First-principles data

| Compound | Space group | Functional | Theoretical energy band gap [eV] |
|---|---|---|---|
| ErOCl | P4/nmm | HSE06 | 3.8 |